Computed values

scheelite-type PbMoO$_4$ by LAK => CBM effective mass 1.07 mₑ
(001)-oriented C49-TiSi$_2$ surface, 7.2 Å film by MACE-MPA-0 (machine-learned potential) => surface energy γ 1.89 J/m2
Zr2NbCN2 in Imm2 by r2SCAN => a-axis length 3.231 angstrom, length of lattice vector b 4.564 angstrom, c lattice constant 9.691 angstrom, mass density 7.331 g cm⁻³, average nearest-neighbor distance 2.247 angstrom, separation of the closest pair of atoms 2.200 angstrom
Hf$_5$Ga$_3$ in #193, $\mathrm{Hf_{Ga}}^{0}$ defect, 32-atom cell, Ga-rich by MACE-MPA-0 (machine-learned potential) => E$_{form}$ 3.03 eV
CoSO in #156, free-standing 2D crystal, 1 layer by LDA => net magnetization 0.00 μB per atom
PbSb$_2$Te$_4$, $\mathrm{In_{Pb}}$ defect in a sheet, 1 in 4 by PBEsol => ΔE$_{sub}$ 0.44 eV
WSeTe in P-6m2, Ta substituting for W (next to 6 Te), 25% Ta by rev-vdW-DF2 => a-axis length 3.423 angstrom, c lattice constant 13.73 angstrom, mean dopant–neighbour distance over the 6 closest atoms 2.791 angstrom, volumetric strain based on volume per atom 1.275 %
In$_9$Al$_2$GaTe$_3$Se$_9$ in #157 by PBE+D3(BJ) => mass density 5.220 g cm⁻³, average nearest-neighbor distance 2.655 angstrom, a-axis length 6.993 angstrom, c lattice constant 16.90 angstrom, average distance between Ga and its 4 nearest neighbours 2.676 angstrom, average distance between Al and its 4 nearest neighbours 2.655 angstrom
(0001)-oriented hcp Li surface, 10.0 Å film by MEAM (force field) => surface energy γ 0.37 J/m2
(100)-oriented WMo$_5$ surface in #12, 11.5 Å film by PBEsol => surface energy γ 3.31 J/m2
Li2HOI in Pnma, (001) surface, 13.0 Å film by PBEsol => calculated minimum direct band gap 3.853 eV
Mg$_2$SnGeO$_6$ in #146, $\mathrm{Sn_{Mg}}^{0}$ defect (site 2 of 2), 40-atom cell by PBEsol => mean radial displacement of the defect's first coordination shell (positive outward) 0.162 angstrom, maximum change in position of a host atom 0.246 angstrom
LaMnFeIr$_2$As$_{12}$ in #2 by PBE => calculated E$_{gap}$ 0.38 eV
(110)-oriented L10 NiFe surface in #123, 5.2 Å film by PBEsol (remark: doubtful: the k-mesh, or the interpolation on it, may be too coarse) => net magnetization 1.75 μB per atom
(11-20)-oriented KCaCO$_3$F surface in #187, 10.3 Å film by vdW-DF-cx => E$_{vac}$ − E$_{VBM}$ 5.69 eV
ordered Si$_{0.5}$Ge$_{0.25}$Sn$_{0.25}$ in #187, $\mathrm{Bi_{Sn}}$ defect, 1 in 8 by r2SCAN => ΔE$_{sub}$ 0.99 eV
(11-20)-oriented GaAlAsSb surface in #156, 4.2 Å film by r2SCAN => E$_{vac}$ − E$_{VBM}$ 5.57 eV
ordered PbS$_{0.6}$Se$_{0.4}$ in #12, $\mathrm{Vac_{Pb}}^{0}$ defect (site 2 of 3), 30-atom cell by SCAN => calculated max. energy gap near E$_F$ 0.883 eV, calculated HOMO-LUMO energy gap ΔE$_{HL}$ 0.000 eV
ordered Sn$_{0.75}$Ge$_{0.25}$O$_2$ in #71, $\mathrm{Vac_{O}}^{0}$ defect (site 2 of 3), 24-atom cell by PBE+D3 => calculated max. energy gap near E$_F$ 0.843 eV, calculated HOMO-LUMO energy gap ΔE$_{HL}$ 0.843 eV
ordered Hf$_{0.75}$Zr$_{0.25}$N in #221 by PBE => D(E) averaged from about 0.4 eV below to about 0.4 eV above E$_F$ 0.298 states/eV per atom
In$_2$MnFeO$_6$ in #187, $\mathrm{Cl_{O}}$ defect (next to 1 Fe and 3 In), 16.7% Cl by PBE (remark: not the ground state) => net magnetic moment of the simulation cell (spin only) 9.094 μB, largest single-site spin moment (m$_{max}$) 3.576 μB
Sn$_4$S$_5$TeSe$_2$ in #8 by SCAN (remark: doubtful: it includes the strain energy of another functional's geometry) => E$_{form}$ -0.35 eV/atom
(010)-oriented ordered In$_{0.4}$Ga$_{0.6}$As surface in #8, 4.1 Å film by HSE06 => calculated E$_{gap}$ 2.26 eV [measured: In0.4Ga0.6As (alloy, F-43m): band gap 0.9 eV (polycrystal, direct, n-type, extrapolated to 0 K, optical absorption)]
PdPt$_3$Hg$_2$Te$_6$ in #164 by PBEsol => mean atomic volume 24.1 Å3/atom
(110)-oriented zinc blende SiC surface, 10.8 Å film, hydrogen-capped by PBEsol => E$_{vac}$ − E$_{VBM}$ 5.06 eV
(010)-oriented ordered Hf$_{0.5}$Zr$_{0.5}$O$_2$ surface in #65, 13.8 Å film by PBE => average nearest-neighbor distance 2.028 angstrom, distance between the top and bottom atomic planes of the slab 13.26 angstrom, separation of the closest pair of atoms 1.955 angstrom
wurtzite MgTe in P63mc, (10-10) surface, 16.0 Å film by PBE => electron affinity χ 3.43 eV
Ir$_2$RhAl$_3$ in #164 by MACE-MPA-0 (machine-learned potential) => E$_{form}$ -1.01 eV/atom
ordered Si$_{0.5}$Ge$_{0.5}$O$_2$ in #20 by PBE (remark: doubtful: it includes the strain energy of another functional's geometry) => ΔE$_{mix}$ vs. P41212 SiO$_2$ and P41212 GeO$_2$ 15.53 meV per atom
YScAl$_2$O$_6$ in #155 by RPBE => mean atomic volume 10.3 Å3/atom
(010)-oriented BiAuO$_3$ surface in #40, 13.2 Å film by PBEsol => E$_{vac}$ − E$_{VBM}$ 5.43 eV
B2 MgAu in Pm-3m, (110) surface, 6.9 Å film by LDA => electron work function 4.32 eV